DFT results

r²SCAN+SOC run on CuCo2Te4 (space group I41/amd) finished: average DOS within approximately ±0.4 eV of the Fermi level = 0.330 states/eV per atom
PET-MAD-S 1.6+D3(BJ) (machine-learned potential) run on InSeF (space group C2/m) (remark: without LO-TO splitting) finished: highest Γ-point phonon frequency = 387 cm⁻¹
r²SCAN run on CuAl₁₁ (space group C2/m), (100) surface, 14.5 Å film finished: E_vac − EF = 4.07 eV
vdW-DF2 run on CsTlCu₂Cl₄ (space group I222), (010) surface, 11.9 Å film (remark: doubtful: it includes the strain energy of another functional's geometry) finished: surface energy = 0.17 J m-2